Computed values

With hybrid DFT (HSE06), we obtain for Cs2CrF5 in P4/mmm a HSE06 band gap reduction on ferromagnetic spin alignment of 0.64 eV and an Eg (HSE06, FM) of 4.35 eV.
With hybrid DFT (HSE06), we obtain for CrSO4F in C2/c a HSE06 band gap reduction on ferromagnetic spin alignment of 0.65 eV and an Eg (HSE06, FM) of 4.06 eV.
Calculations on FeLi2KF6 in I4mm with hybrid DFT (HSE06) yield a HSE06 band gap reduction on ferromagnetic spin alignment of 0.69 eV and an Eg (HSE06, FM) of 3.80 eV.
Calculations on CrF2 in P21/c with hybrid DFT (HSE06) yield a HSE06 band gap reduction on ferromagnetic spin alignment of 0.16 eV and an Eg (HSE06, FM) of 3.73 eV.
With hybrid DFT (HSE06), we obtain for AlGaMnTe4 in I-4 a HSE06 band gap reduction on ferromagnetic spin alignment of 0.50 eV and an Eg (HSE06, FM) of 1.08 eV.
With hybrid DFT (HSE06), we obtain for CrKO2 in R3m a HSE06 band gap reduction on ferromagnetic spin alignment of 0.62 eV and an Eg (HSE06, FM) of 4.34 eV.
Calculations on CrRbO2 in P63/mmc with hybrid DFT (HSE06) yield a HSE06 band gap reduction on ferromagnetic spin alignment of 0.44 eV and an Eg (HSE06, FM) of 3.85 eV.
Calculations on MnLiF4 in P21/c with hybrid DFT (HSE06) yield a HSE06 band gap reduction on ferromagnetic spin alignment of 0.15 eV and an Eg (HSE06, FM) of 3.73 eV.